DFT results

galaxite (Al2MnO4) by revPBE+D3 (remark: D3 may have made this false) → spin magnetic moment of Mn 3.85 Bohr magnetons [experimental value: ordered moment 3.7 μB (spinel, for Mn, neutron diffraction)]